An interstitial Ir atom (Ir_{i}) in α-Al2O3 (net spin 1 μB at charge +2 and 0 μB at charge +1) was studied in DFT-HSE06 (remark: such barriers missed their lab check, and real ones can be far lower), where its classical barrier for electron capture at charge state +2 (configuration-coordinate diagram) equals 0.68 eV, its Marcus barrier height for electron trapping at the defect with charge +2 equals 0.35 eV and its non-radiative hole-capture barrier by Marcus theory, starting from charge state +1 equals 0.90 eV.
wurtzite-type Al0.75Sc0.25N with magnesium substituted on 4.17% and zirconium on 4.17% of the cation sites (stress-free, one quasi-random Al32Sc12Zr2Mg2N48 cell, single domain) was studied in r²SCAN+rVV10, where its clamped-ion piezoelectric stress constant e33 equals -0.50 C/m2, its internal-strain contribution to the piezoelectric constant e33 equals 2.91 C/m2 and its clamped-ion elastic constant C33 equals 372 GPa.
A surface Ru atom (bonded to 2 H and 9 Ru, and to Cl of the adsorbate; level with the adsorbate-free surface's top heavy atom; one of 3 alike) beside reacted Cl2 (split into 2 × Cl (on Ru)) on Ru(0001) surface with a monolayer of hydrogen adsorbed at fcc hollow sites (coverage 0.99 per nm²) was studied in r²SCAN ΔSCF on r²SCAN+rVV10 geometries (remark: other products may be lower), where its binding energy of the Ru 3d5/2 photoemission line (zero at the Fermi level, calibrated using one measured line) equals 279.87 eV, its ΔE_B(Ru 3d5/2) relative to the substrate line equals -0.12 eV, its Ru 3d5/2 BE shift from the substrate line (initial-state part only) equals -0.07 eV and its ΔBE_final(Ru 3d5/2) vs. substrate peak equals -0.05 eV.
Within transition-state theory on rev-vdW-DF2//r²SCAN+rVV10, the reaction HfCp(NMe2)3 → Hf(C5H5)(NMe2)2* + NMe2* (HfCp(NMe2)3 = (cyclopentadienyl)tris(dimethylamido)hafnium) at a full inhibitor layer of butyl(dimethylamino)dimethylsilane (bound by SiMe2(nBu)(NMe2) → SiC8H20N* + ½ H2; 1.3 per nm²) on Cu (111), bare (1.48 nm² cell, gas at 10 Pa) (remark: not checked against measurements; the inhibitors move aside, over an unknown barrier; the product can fall back, so it assumes a further step that takes 1 s; with estimated vibrations) is found to have a log10(net TOF / s⁻¹) at 150 °C, without competing reactions of -27.8, a log10(net TOF / s⁻¹) at 250 °C, without competing reactions of -25.7 and a log10(net TOF / s⁻¹) at 350 °C, without competing reactions of -24.4.
Within harmonic transition-state theory on optB88-vdW//rev-vdW-DF2, the reaction TiBr4* → TiBr3* + Br* on Si-terminated C54-TiSi2(111) precovered with 8.8 Si per nm² (1.36 nm² cell) (remark: the same calculation in rev-vdW-DF2 missed its lab check on clean surfaces' barriers; may be too fast, as any rise to the separated fragments isn't counted) is found to have a log₁₀ of the forward rate constant k_f (s⁻¹) at 200 °C of 9.1, a log₁₀ of the forward rate constant k_f (s⁻¹) at 300 °C of 9.7, a log₁₀ of the forward rate constant k_f (s⁻¹) at 400 °C of 10.1 and a log10 of the reaction probability per gas-surface collision at 300 °C of -0.6.
rutile TiO2 with 2 Al for Ti and 1 O vacancy in 16 formula units (lowest arrangement found, (101) film strained 50% of the way to the lattice of RuO2, space group P1, the ideal rutile cell's axes) was studied in r²SCAN+rVV10 (remark: not checked against measurements; the rutile cell can't hold a distortion that may lower it; for one orientation of the dopants; the cell is polar, so this may be a frozen ferroelectric's response; undoped rutile TiO2 comes out much too soft; includes local shifts around the defects), where its ionic polarization P_ion (nominal charges) equals 7.7 μC cm⁻².
Within r²SCAN on r²SCAN+rVV10 geometries, the reaction Si-C + H2O → Si-OH + H-C of one molecule with one Si-C bond in hydrogenated amorphous silicon carbonitride (SiCN:H) with 21% H (modelled as Si46N32C26H28) (at one 1.91 Å bond picked for a low product, with the attacked Si bonded to 2 N and 2 C, and the leaving C to 1 H and 3 Si at angles of 84°, 114° and 122° to the bond) (remark: not checked against measurements; the glass is a bond-switching model; this glass's gap and easiest reactions may be those of defects) is found to have an energy of the pre-reaction complex relative to the gas-phase molecule and the bare glass of -0.48 eV.
a rearranged form of fluorinated monoclinic HfO2(-111), with F, after replacing 4.6 O per nm² by 2 F each (1.31 nm² cell) was studied in r²SCAN+rVV10 (remark: a rebuilt layer, which a real surface needn't reach), where its average Bader atomic charge before the modification, for lifted surface Hf bonded to 3 of the added F equals 2.81 e, its ⟨q_Bader⟩ after modification, lifted surface Hf bonded to 3 added F equals 2.91 e, its mean length of the intact back bonds to F before the modification (lifted surface Hf bonded to 3 F of the added atoms) equals 2.138 Å and its mean length of the intact back bonds to F after the modification (lifted surface Hf bonded to 3 F of the added atoms) equals 2.095 Å.
The reaction HF(g) → HF(surface, split or whole) on initially bare (100)-oriented MgO after a surface uptake of 5.7 × 10¹⁴ HF/cm² (1.41 nm² cell) was studied in HSE06//r²SCAN+rVV10 (remark: not checked against measurements; a rebuilt layer, which a real surface needn't reach), where its coverage-averaged reaction energy, 0 → this coverage equals -1.78 eV and its avg. reaction energy, initial coverage 2.8 nm⁻², final coverage as stated equals -2.16 eV.
Within transition-state theory on optB88-vdW//r²SCAN+rVV10, ZrCl4 adsorbed on a full inhibitor layer of butanethiol (bound by BuSH → C4H9S* + ½ H2; 5.6 per nm²) on bare TiN(100) (1.78 nm² cell, gas at 10 Pa) (remark: not checked against measurements; the reference layer relaxed to a lower form; with estimated vibrations) is found to have a base-10 logarithm of the equilibrium fractional coverage of the intact adsorbate at 250 °C, without reactions of -9.0.
Within RPBE//rev-vdW-DF2, the reaction CCHCO* → CHC* + CO* on Ir(111) precovered with 4.8 CH3C per nm² (1.03 nm² cell) is found to have an activation energy from the adsorbed reactant of 0.87 eV, an activation energy of the reverse reaction from the separately adsorbed products of 1.02 eV and a ΔE_TS relative to the clean surface (gas-phase reference for both) of 0.72 eV.
Within transition-state theory with Eckart tunneling on CCSD(T)//ωB97X-D3(BJ), the gas-phase oxidative addition RhCp + CH3OH → RhH(CH3O)Cp (remark: the same calculation in ωB97M-V missed its lab check on rates; needs a change of spin, so may be far slower; may be far slower at low pressure; its basis overbinds saddles with such heavy atoms, so the barrier is probably too low) is found to have a log10 k (k in cm³ molecule⁻¹ s⁻¹, 100 °C, singlet path, high-pressure limit) of -11.9, a log10 k (k in cm³ molecule⁻¹ s⁻¹, 200 °C, singlet path, high-pressure limit) of -12.4, a log10 k (k in cm³ molecule⁻¹ s⁻¹, 300 °C, singlet path, high-pressure limit) of -12.8 and a log10 k (k in cm³ molecule⁻¹ s⁻¹, 400 °C, singlet path, high-pressure limit) of -13.0.
Within ωB97M-V//ωB97X-D3(BJ), the gas-phase dissociative ionization e⁻ + Nb(NtBu)Br2 → Nb(NtBu)Br⁺ + Br + 2 e⁻ (remark: not checked against measurements) is found to have a reaction threshold energy from thermochemistry at 0 K of 11.01 eV.
Within LAK + defect scattering theory, P incorporated on the Si sublattice (PSi) in TaSi2 (#180) (remark: not checked against measurements) is found to have a direction-averaged residual resistivity per atomic percent in the dilute limit of 4.44 μΩ cm per at.%.
An interstitial W atom (W_{i}) in 4H-SiC (in the growth that favours it most, with chemical potentials relative to the elements of -0.15 eV for W) was studied in r²SCAN with HSE06 band edges (remark: a lower state may be missing; an unsure finite-size correction; not checked against measurements), where its formation energy in the +4 charge state with the Fermi level at the valence band maximum equals 6.03 eV and its formation energy in the +3 charge state with the Fermi level at the valence band maximum equals 6.26 eV.
Within r²SCAN with semicore states, an O atom (bonded to 4 In at 2.11 to 2.18 Å) in a-InGaZnO (In:Ga:Zn = 3:1:1) (defect-free, quenched sample 4) (remark: such values missed their lab check; a learned potential made the glass) is found to have a C_Q(¹⁷O) of -2.28 MHz.
Randomly distributed Cl_N substitutional defects in HfN (#225) (2.9 per 100 lattice sites, or 6% of the N sites, atoms at rest, averaged over directions) was studied in LDA + Kubo-Greenwood on PBEsol geometries (remark: not checked against measurements), where its residual resistivity ρ_0 equals 15.2 micro-ohm cm and its residual resistivity per unit defect concentration equals 5.3 μΩ cm per % of sites.
the Mo_Ni defect 5.0 Å beneath the Ni/Si-terminated (010) surface of NiSi (axes b < a < c) was studied in BEEF-vdW on rescaled rev-vdW-DF2 geometries (remark: the same calculation in rev-vdW-DF2 missed its lab check on pure metals), where its substitution energy ΔE_sub (Mo source: solid Mo, Ni sink: bulk ferromagnetic Ni) equals 1.57 eV.
The reaction Co(C5H5)(CO)* → Co(C5H5)* + CO* (further dissociation; following CoCp(CO)2 → Co(C5H5)(CO)* + CO*; the grafted Co is bonded to three Mo of the surface) on bare Mo(110) facet (1.12 nm² cell) was studied in r²SCAN+rVV10 (remark: not checked against measurements), where its forward activation energy equals 0.30 eV and its energy barrier of the reverse step equals 0.05 eV.
Within scalar-relativistic Hartree-Fock, an isolated pair of neutral K and Sn atoms (lowest electronic state found, head-on collision, by centre-of-mass energy) (remark: not checked against measurements) is found to have a classical turning point at 1 eV of 2.442 angstrom, a classical turning point at 3 eV of 2.213 angstrom, a classical turning point at 10 eV of 1.826 angstrom, a classical turning point at 30 eV of 1.480 angstrom, a classical turning point at 100 eV of 1.134 angstrom and a classical turning point at 300 eV of 0.845 angstrom.
Within ωB97M(2)//PBE0-D3(BJ), the gas-phase reaction SiCl3N(CH3)2 → CH3NCH2 + SiHCl3 (remark: the same calculation in ωB97M-V missed its lab check on main-group barriers) is found to have an activation enthalpy at 298 K (one step) of 323.7 kJ/mol.
Within ωB97M-V/SMD//B3LYP-D4, the aqueous cleavage of the Si-O bond of SiF2-O in the ring SiF2O(SiH2O)4 (a cluster model of SiO2) by HF2⁻ (3 further explicit waters, etchant at 1 mol/L, associative path) (remark: this method missed its lab check) is found to have a gas-phase electronic contribution to the activation free energy at 25 °C of -89.8 kJ/mol, a continuum solvation component of the Gibbs free energy barrier at 25 °C of 48.4 kJ/mol, a ZPE correction to the activation free energy at 25 °C of 9.5 kJ/mol, a thermal enthalpy term in the activation free energy at 25 °C of 0.7 kJ/mol and a contribution of the entropy of activation to ΔG‡ at 25 °C (−TΔS‡) of 55.1 kJ/mol.
Within DFT-r2SCAN, an O atom (bonded to 3 In and 1 Zn; 3.54 Å from the defect) at interstitial H (charge +1; as a hydroxyl; nearest metals Zn at 2.2 Å, Zn at 2.6 Å, In at 2.6 Å, In at 2.7 Å and In at 2.8 Å) in a-InGaZnO (In:Ga:Zn = 4:2:3) (remark: not checked against measurements; a learned potential made the glass; without the cell's charged background, about 0.2 eV higher per unit of positive charge; with the core hole its sign may differ) is found to have an initial-state ΔBE(O 1s) vs. the O mean in the defect-free film of 0.36 eV and an O 1s BE shift (initial state only, same atom, defective minus pristine) of 0.21 eV.
Within HISS, an O vacancy plus 2 extra F atoms near the interface between (001)-oriented bixbyite In2O3 and an amorphous Al2O3 overlayer (0.1 Å into the amorphous Al2O3 from interface 1) (remark: one site in one model; includes a wider rearrangement of the stack; not checked against measurements) is found to have a passivation energy gain relative to 2 free F atoms (positive = bound), for charge 0 both with and without the added atoms of 9.77 eV and a binding energy (positive if bound) relative to 2 free F atoms (Fermi level at the CBM of bixbyite In2O3) of 9.77 eV.